According to MACE-MPA-0 (machine-learned potential), BaVO2H in P4/mmm has a bulk modulus of 97 GPa.

According to DFT (PBEsol), Ru8Ga in I4/mmm (keeping the Cu8Ga lattice) has a bulk modulus of 582 GPa.

At the EAM (force field) level, Co2Cu in P-3m1 shows a bulk modulus of 151 GPa.

At the r2SCAN meta-GGA level, Bi3O4Br in P4/mmm shows a bulk modulus of 69 GPa.

According to SevenNet-l3i5 (machine-learned potential), Ir3Ge in Pm-3m has a bulk modulus of 321 GPa.

At the DFT (PBEsol) level, Sc4SnSe3 in Cmmm shows a bulk modulus of 82 GPa.

According to HSE06 hybrid DFT, IrRh6In in P4/mmm has a bulk modulus of 261 GPa.

According to HSE06 hybrid DFT, LaPdAs in I41md has a bulk modulus of 100 GPa.

At the DFT (PBEsol) level, Ti3MnPt12 in Im-3m shows a bulk modulus of 261 GPa.

According to SevenNet-0 (machine-learned potential), KCN5O2 in Cc has a bulk modulus of 10 GPa.

At the PET-OMAD-S (machine-learned potential) level, TaRh2Al5 in Cm shows a bulk modulus of 145 GPa.

At the PET-OMat-S (machine-learned potential) level, MnGa2 in P4/mmm shows a bulk modulus of 99 GPa.

At the r2SCAN meta-GGA level, NpGa2 in Fd-3m (remark: doubtful) shows a bulk modulus of 81 GPa.

According to DFT (PBEsol), MgLa2O4 in Cmce has a bulk modulus of 130 GPa.

According to PET-OMat-S (machine-learned potential), Ti4MoSe8 in C2/m has a bulk modulus of 59 GPa.

According to PET-OMat-S (machine-learned potential), WMo2Pt2 in I4mm has a bulk modulus of 258 GPa.